Simulation summary

HfNi6Ta (P-6m2) / HSE06 / volume per atom 12.2 Å³/atom
AlGa4Sb5 (I-4) / PBEsol / volume per atom 28.7 Å³/atom